{"formula": "bare Al(110) following nitrogen adsorption, 17.8 × 10¹⁴ cm⁻² N added", "case": "A = 0.90 nm² per surface cell", "xc": "r²SCAN+rVV10", "remark": "a rebuilt layer, which a real surface needn't reach; from a provisional projection", "mean N-Al ICOHP (added N bonded to 4 Al, with at least one of those over 0.6 Å above it) [eV]": -5.33, "mean N-Al bond order ICOBI (added N bonded to 4 Al, with at least one of those over 0.6 Å above it)": 0.59}